First-principles data

compound & space group & method & remark & result \\
\hline
Na2TiOS2 & P21/c & r²SCAN & - & hole effective mass m_h* at 13° to the [101] axis 3.2 m_0; b-axis hole effective mass 3.8 m_0; hole effective mass m_h* at 2° to the [10−1] axis 4.5 m_0 \\
CH3N4NaO2 & P21/c & r2SCAN+rVV10 shifted to the HSE06 gap & - & optical absorption edge at 1 μm⁻¹ (direct transitions only) 5.29 eV; calculated blueshift of the absorption onset from the bandgap 0.00 eV; optical absorption edge at 10 μm⁻¹ (direct transitions only) 5.36 eV; absorption coefficient at 589 nm from direct transitions 0.00 per μm; ideal PCE at 0.5 μm absorber thickness (direct transitions only) 0.0 % \\
K3CeNp2O9 & Cm & HSE & - & calculated minimum direct band gap 2.94 eV \\
VCrSi4 & C2/m & r²SCAN & - & magnitude of C_Q(Cr) 11.4 MHz; frequency of the uppermost Cr NQR line 5.80 MHz \\
indium oxychloride & Pmmn & r2SCAN+rVV10 & - & mean atoms-in-molecules (AIM) charge on In 1.90 e; mean atoms-in-molecules (AIM) charge on O -1.30 e; mean atoms-in-molecules (AIM) charge on Cl -0.60 e \\
GdOS & Cmce & r²SCAN & - & net spin moment 0.0 μB/atom \\
Ba2Pt6SnP & C2/m & r²SCAN & - & average Bader volume of Ba 25.5 Å^3; average Bader volume of Pt 23.0 Å^3; average Bader volume of Sn 19.6 Å^3; average Bader volume of P 13.4 Å^3 \\
BaVF5 & C2/c & r2SCAN+U & - & average Bader volume of Ba 25.2 Å^3; average Bader volume of V 8.0 Å^3; average Bader volume of F 16.8 Å^3 \\
Cs3BeF5 & I4/mcm & r²SCAN & - & electron effective mass in the ab plane 0.48 m_0; electron effective mass along [001] 0.44 m_0 \\
EuBiO2(NO3) & Cm & r²SCAN & - & N–O nearest-neighbor distance 1.26 Å; Bi–O nearest-neighbor distance 2.20 Å; Eu–O nearest-neighbor distance 2.42 Å \\
C26H34Br2N2 & P-1 & r2SCAN+rVV10 & - & 11 component of the elastic stiffness tensor in Voigt notation 17.3 GPa; 12 component of the elastic stiffness tensor in Voigt notation 5.1 GPa; 13 component of the elastic stiffness tensor in Voigt notation 8.7 GPa; 22 component of the elastic stiffness tensor in Voigt notation 21.5 GPa; 23 component of the elastic stiffness tensor in Voigt notation 8.6 GPa; 33 component of the elastic stiffness tensor in Voigt notation 20.7 GPa \\
SrPd2Ge2 & I4/mmm & r²SCAN & - & enthalpy of formation -0.7 eV/atom \\
Tl3U2NpTe6 & C2/m & r2SCAN+rVV10 shifted to the HSE06 gap & - & real part of the refractive index at 589 nm with the electric field 3° off the a axis 2.67; refractive index n_b at 589 nm 2.93; n (λ = 589 nm, E nearly ⊥ ab) 3.30 \\
Mg4PdIn & I4/mcm & r²SCAN & - & mean atoms-in-molecules (AIM) charge on Mg 1.27 e; mean atoms-in-molecules (AIM) charge on Pd -3.21 e; mean atoms-in-molecules (AIM) charge on In -1.87 e \\
SrLaAuS3 & Cmcm & r²SCAN & elastically unstable & 11 component of the elastic stiffness tensor in Voigt notation 118 GPa; 12 component of the elastic stiffness tensor in Voigt notation 38.5 GPa; 13 component of the elastic stiffness tensor in Voigt notation 25.5 GPa; 22 component of the elastic stiffness tensor in Voigt notation 74.0 GPa; 23 component of the elastic stiffness tensor in Voigt notation 33.1 GPa; 33 component of the elastic stiffness tensor in Voigt notation 90.0 GPa \\
Na3Cr(CO3)(PO4) & P21/m & r2SCAN+U & - & number of 3d electrons per chromium atom in filled states 4.4; centroid of the occupied Cr 3d PDOS (E_VBM = 0) -1.64 eV; number of 2p electrons per carbon atom in filled states 1.4; centroid of the occupied C 2p PDOS (E_VBM = 0) -8.33 eV; number of 3p electrons per phosphorus atom in filled states 1.1; centroid of the occupied P 3p PDOS (E_VBM = 0) -7.52 eV \\
LaMgPtAu & R3m & r²SCAN & - & 5d-projected local density of states at the Fermi level per eV per lanthanum atom 0.69; 4f-projected local density of states at the Fermi level per eV per lanthanum atom 0.091; 5d-projected local density of states at the Fermi level per eV per platinum atom 0.11; 5d-projected local density of states at the Fermi level per eV per gold atom 0.039 \\
Ni4Au2Ge7 & C2/m & r²SCAN & - & ε″ (interband, 3 eV) 16; ε″ (interband, 5 eV) 8.9 \\
Rb4PbO3 & Pbca & r²SCAN & - & number of 2p electrons per oxygen atom in filled states 5.2; centroid of the occupied O 2p PDOS (E_VBM = 0) -1.21 eV \\
α-VIr & Cmmm & r²SCAN & With all its spins parallel, the crystal lies 0.47 meV per spin above this order in r2SCAN, which is far less than in the model. So its spins don't follow the model, and none of these values can be relied on & mean atomic spin moment of vanadium including its induced spin density 0.21 μ_B \\
Ba2AgCuS2F2 & P-4m2 & r²SCAN & - & in-plane (ab) hole effective mass 0.93 m_0 \\
TaNbMo & Fmm2 & r²SCAN & - & hyperbolic bandwidth 0.00 eV; mean interband ε″ (800–2500 nm) 34 \\
C26H18Mn4N20O10 & P-1 & r2SCAN+rVV10 & - & Drude plasma energy ħΩ_p 0.40 eV; √⟨v_F²⟩ 0.62 ×10⁵ m/s; figure of merit ρ_0λ 318 ×10⁻¹⁶ Ω m²; minimum plasma frequency 0.04 eV; plasma frequency along the direction where it is highest 0.63 eV; ρλ product along the best axis 149 ×10⁻¹⁶ Ω m² \\
LaMgSi2 & I41/amd & r²SCAN & - & zz component of the La electric-field-gradient tensor in its principal axis system -1.21 ×10²¹ V/m²; quadrupole asymmetry parameter for lanthanum 0.99; magnitude of C_Q(La) 6.02 MHz; frequency of the uppermost La NQR line 1.15 MHz; zz component of the Mg electric-field-gradient tensor in its principal axis system 0.35 ×10²¹ V/m²; quadrupole asymmetry parameter for magnesium 0.53 \\
Ba3Al2Si2 & Immm & r²SCAN & - & Re(ε) at 633 nm 7.4; absorptive part ε_2 of the complex permittivity for 633 nm light 12 \\
sodium germanate & Cmc21 & r²SCAN & - & number of 4s electrons per germanium atom in filled states 0.6; centroid of the occupied Ge 4s PDOS (E_VBM = 0) -6.56 eV; number of 4p electrons per germanium atom in filled states 1.0; centroid of the occupied Ge 4p PDOS (E_VBM = 0) -3.34 eV; number of 2p electrons per oxygen atom in filled states 5.1; centroid of the occupied O 2p PDOS (E_VBM = 0) -1.63 eV \\
Ba3Cu4As4 & C2/m & r²SCAN & - & L* value 71; a* value 0.00; CIE 1976 b* coordinate 5; metric chroma C*_ab 5 \\
CsNH2SO3 & Pnma & r²SCAN & - & energy separation between the two highest valence bands 0.00 eV \\
LaGdV2O8 & I-4m2 & r²SCAN & - & width of the fully spin-polarized energy window below the VBM 0.02 eV; energy of the other spin channel's band edge above the conduction band minimum 0.07 eV \\
Sr2ZnMoO6 & I4/m & r²SCAN & - & band gap pressure coefficient -13.6 meV/GPa; calculated dE_g/d ln V 2.03 eV; bulk modulus under hydrostatic loading 149 GPa \\
ZrNb2Mo & Immm & r²SCAN & - & elastic shear modulus 43.4 GPa; elastic modulus (E) 119 GPa; Poisson's ratio ν 0.38; calculated density 8.39 g/cc; bulk modulus under hydrostatic loading 159 GPa; elastic anisotropy index Aᵁ 2.4 \\
Cs4KZn3F12 & Im-3m & r²SCAN & - & average volume per atom 17 A^3/atom \\